First-principles data

Formula, System, Functional, Remark, Thermodynamically stable charge state with EF at the valence band maximum of amorphous Al2O3 [e], Stable charge q with the Fermi energy at the amorphous Al2O3 conduction-band edge [e]
interstitial H near the interface of amorphous Al2O3 on amorphous SiO2, "3.6 Å into the amorphous SiO2 from interface 1, bonded to 1 O at charge +1, bonded to 1 Si at charge -1", HISS, one site in one model; shallow levels aren't counted; its depth differs with its charge, 1, -1